{"formula": "P substituting for Si at the coincidence interface of C54 TiSi2(001) with Si-terminated 3C-SiC(111)", "case": "one solute atom per 0.59 nm², matched at 3:7 surface cells, rotated by 10.7°, SiC strained by 1.6% and 1%, with a the shortest axis and c the longest", "xc": "r²SCAN", "remark": "not checked against measurements; an idealized interface, with no sites tried inside the SiC", "ΔE_seg for the lowest-energy segregation site, bulk TiSi2 substitutional reference (negative = attractive) [eV]": -0.15}
{"formula": "hydroxylated (-111) surface of monoclinic HfO2 with 2.3 terminal OH/nm² and 2.3 bridging OH/nm²", "case": "band of the O-H stretch of hydrogen-bonded OH bonded to two Hf (one mode per cell) at the reacting site after the step OH* + EtSH → SEt* + H2O, 1.3 nm² cell", "xc": "r2SCAN+rVV10", "remark": "not checked against measurements; the product may have lower forms", "out-of-plane IR intensity per cell [km/mol]": 21}
{"formula": "gas-phase reaction TaCl5 → TaCl4 + Cl", "xc": "a collision-limit estimate on PBE0-D3(BJ) with Lindemann falloff", "remark": "not checked against measurements", "decadic logarithm of the maximum rate coefficient in s⁻¹ at 300 °C in 100 Pa of N2": -14.6}
{"formula": "bcc-Mo(110)/H/bcc-Mo(110) with an interfacial H areal density of 7.1 nm⁻²", "case": "listed from the bottom up, close-packed rows parallel", "xc": "r²SCAN", "remark": "an idealized interface", "Bader charge per area on the H (positive = electron loss) [e/nm²]": -3.9}
{"formula": "the gas-phase dissociative ionization e⁻ + IF4 → IF3⁺ + F + 2 e⁻", "xc": "ωB97M-V//ωB97X-D3(BJ)", "remark": "not checked against measurements", "0 K thermochemical limit for the reaction [eV]": 12.92}
{"formula": "added oxygen atom in amorphous Ta50N32O18", "case": "mean over cells, without zero-point energy", "xc": "r²SCAN", "remark": "not checked against measurements; the chain of hops may not join up in DFT; exchange with the host's own atoms wasn't searched, and may be easier; for H in metallic glasses such barriers are mostly above the measured ones; a learned potential made the glass", "overall activation barrier per atom for permeation from triplet O2 in the gas phase [eV]": -1.86, "energy barrier to diffusion E_diff [eV]": 2.43}
{"formula": "4H-SiC", "case": "F_C–B_C pair, in its lowest form at each charge", "xc": "r²SCAN", "remark": "not checked against measurements", "lowest principal value of the force dipole tensor at defect charge q = 0 (positive when it dilates the crystal) [eV]": -2.1, "P_2 (q = 0), elastic dipole tensor eigenvalue with P_1 ≤ P_2 ≤ P_3 (positive for expansion) [eV]": 14.7, "elastic dipole tensor, max. principal value (q = 0, > 0 for expansion) [eV]": 26.3}
{"formula": "charge-compensated Ni-doped tetragonal HfO2 (P42/nmc) with Ni on 3.12% of cation sites and vacancies on 1.56% of O sites", "case": "stress-free, one quasi-random Hf31NiO63 cell", "xc": "LDA", "remark": "the same calculation in r2SCAN+rVV10 missed its lab check; the tetragonal cell is distorted, and is tetragonal only on average", "ΔE relative to the polar Pca2_1 phase [meV per formula unit]": 50.1}
{"formula": "CH4 on clean InP(110)", "case": "coverage 0.68 per nm², intact", "xc": "ωB97M-V//r2SCAN+rVV10", "remark": "the same calculation in r2SCAN+rVV10 missed its lab check", "ΔE_ads (negative means binding) [eV]": -0.26}
{"formula": "InGaZnO4 (amorphous, low density, 5.24 g/cm³)", "case": "O atom (bonded to 2 In and 2 Ga; to 1 In and 2 Ga without the defect; 2.41 Å from the defect) at interstitial H (charge -1; as H on metal; nearest metals Ga at 1.6 Å, Ga at 1.8 Å, Ga at 2.6 Å, Zn at 2.7 Å and Zn at 3.4 Å)", "xc": "r²SCAN", "remark": "not checked against measurements; a learned potential made the glass; usually not the lowest form at this charge; without the cell's charged background, about 0.2 eV higher per unit of positive charge; with the core hole its sign may differ", "initial-state ΔBE(O 1s) vs. the O mean in the defect-free film [eV]": 0.30, "initial-state contribution to the O 1s binding energy shift, referenced to the same atom with no defect present [eV]": -0.37}
{"formula": "indium zinc oxide (amorphous, 1 In per 1 Zn)", "case": "Zn atom (bonded to 3 O; to 4 O without the defect; 1.69 Å from the defect) at an O vacancy (charge 0; the missing O was bonded to 1 In and 3 Zn; nearest metals In at 1.7 Å, Zn at 1.7 Å, Zn at 1.7 Å, Zn at 2.6 Å and Zn at 3.3 Å)", "xc": "LAK on r2SCAN geometries", "remark": "such values missed their lab check; a learned potential made the glass", "C_Q(⁶⁷Zn) [MHz]": -21.6}
{"formula": "diamond cubic Si", "sg": "No. 227", "case": "Va_Si–In_Si pair, net spin 1 μB at charge 0 and 2 μB at charge -1", "xc": "HSE06", "remark": "it has rearranged away from the named sites; the spin is unsure; such values missed their lab check", "reorganization energy in charge state 0, from the optimized geometry of charge state -1 [eV]": 0.03, "Huang-Rhys parameter for charge state 0, from the relaxed geometry of charge state -1": 1.3, "1D effective phonon energy ħΩ, charge 0, 0/-1 CCD [meV]": 24, "reorganization energy in charge state -1, from the optimized geometry of charge state 0 [eV]": 0.04, "Huang-Rhys parameter for charge state -1, from the relaxed geometry of charge state 0": 1.4, "1D effective phonon energy ħΩ, charge -1, 0/-1 CCD [meV]": 25}
{"formula": "reaction Pt(acac)2(g) + SiH4(g) → PtSi(s) + 2 CH3C(O)CHCCH2(g) + H2(g) + 2 H2O(g)", "case": "acac: acetylacetonate", "xc": "RPBE//rev-vdW-DF2", "remark": "this method missed its lab check, putting depositions too far uphill", "electronic energy change of the reaction, ΔE [eV]": 0.46, "ΔG at 200 °C with each gas at 1 bar [eV]": -2.16, "ΔG at 300 °C with each gas at 1 bar [eV]": -2.68, "ΔG at 400 °C with each gas at 1 bar [eV]": -3.19}
{"formula": "Ge_i in amorphous Al2O3", "case": "charge +2, mean over cells", "xc": "HSE06 on r2SCAN geometries", "remark": "not checked against measurements; a learned potential made the glass; a lower path may be missing; a saddle is unconfirmed", "activation barrier for moving 10 Å from the ground-state site [eV]": 3.59}
{"formula": "Cu4 Mg1 Y1", "sg": "No. 216", "case": "r2SCAN structure", "xc": "r2SCAN + spin-orbit coupling + Boltzmann transport with a constant mean free path", "remark": "the same calculation in r2SCAN missed its lab check", "apparent carrier density 1/(e·abs(⟨R_H⟩)) at 295 K [×10²² cm⁻³]": 8.01, "μ_Hall/ℓ (T = 295 K, MFP ℓ in nm) [cm²/Vs]": 0.591}
{"formula": "polar orthorhombic (Pca21) Hf0.5Zr0.5O2 with In on 12.5% of the cation sites and Ta on 12.5% of the cation sites", "case": "stress-free, one quasi-random Hf12Zr12In4Ta4O64 cell, uniform polarization reversal through the tetragonal structure", "xc": "r2SCAN+rVV10", "remark": "not checked against measurements", "barrier height for polarization switching [meV per formula unit]": 60.5, "energy of the polarization-reversed state with respect to the starting state, for a fixed dopant arrangement [meV per formula unit]": -0.9, "spontaneous polarization P_s (half the switched charge along c) [μC cm⁻²]": 53.0}